r²SCAN on r²SCAN+rVV10 geometries run on clean (-111)-oriented monoclinic HfO2 surface, reacted tBuOH (split into C4H9O (on Hf) and H (on O)), adsorbate coverage of 0.76 per nm² (remark: other products may be lower) finished: shift of the vacuum level by the adsorbate (relative to the adsorbate-free surface) = -0.46 eV
r²SCAN on r²SCAN+rVV10 geometries run on (101)-oriented α-cristobalite SiO2 with a single-silanol surface concentration of 4.9 × 10¹⁴ cm⁻², adsorbed product of the step O-Sb(OEt)2* + H → O-Sb(OEt)(OCHMe)* + H2 (earlier: Sb(OEt)3 binds at O-H and loses OEt as EtOH), adsorbate coverage of 0.61 per nm² (remark: the product may have lower forms) finished: shift of the vacuum level by the adsorbate (relative to the adsorbate-free surface) = -0.30 eV